Computed values

Task: estimate the PET-OMat-S (machine-learned potential) result for monoclinic RuAsSe (P2₁/c, #14).
Answer: mean atomic volume 18.0 Å³ per atom

Q: What does HSE06+D3 give for orthorhombic YTeBr (Pmmn, #59) (+2% biaxial strain parallel to (001), zero out-of-plane strain)?
A: The mean distance to the closest neighbouring atom is 2.909 Å, the minimum first-shell coordination distance d_min of Y is 2.823 Å and the longest Y bond length in the first coordination shell is 3.105 Å.

Task: estimate the Stillinger-Weber (force field) result for Cd2HgZnS4 (R3m).
Answer: polycrystalline shear modulus in the Voigt-Reuss-Hill approximation 35.00 GPa, VRH-averaged elastic modulus E 90.53 GPa, single-crystal elastic constant C11 125.6 GPa, single-crystal elastic constant C12 47.69 GPa, single-crystal elastic constant C13 45.69 GPa and single-crystal elastic constant C33 127.5 GPa

Task: estimate the mBEEF result for orthorhombic Si₂N₂O (Cmc2₁, #36) ((001) plane strained biaxially by +1.5%).
Answer: calculated energy band gap 5.69 eV

Task: estimate the DFT-PBEsol result for trigonal RbPbSbCl₆ (P312, #149) (P = 1.5 GPa) (remark: without LO-TO splitting).
Answer: highest phonon wavenumber at q = 0 (without LO–TO splitting) 251 1/cm

Task: estimate the PBEsol+D3 result for tetragonal K₂Te (P4/nmm, #129).
Answer: E_form -1.06 eV per atom

Task: estimate the hybrid DFT (HSE06) result for orthorhombic InCl (Cmcm, #63) ((001) plane strained biaxially by -0.75%).
Answer: calculated direct band gap 1.812 eV

Q: What does DFT-PBEsol give for monoclinic CsLiSnBr₄Cl₂ (C2, #5)?
A: The calculated energy band gap is 2.16 eV.

Task: estimate the BEEF-vdW result for orthorhombic Ca₃PdAs₄ (Immm, #71).
Answer: E_form -0.86 eV per atom

Q: What does DFT-PBEsol give for rhombohedral SrAgZnGa (R3m, #160)?
A: The bulk resistivity at room temperature is 29.4 micro-ohm cm.

Task: estimate the HSE06+D3(BJ) result for rhombohedral Bi₃AsSe₃Te₃ (R3m, #160).
Answer: calculated energy band gap 0.82 eV

Q: What does DFT (LDA) give for trigonal Co₂Al₂Ge (P3̄m1, #164) (remark: doubtful: it includes the strain energy of another functional's geometry)?
A: The E_form is -0.50 eV per atom.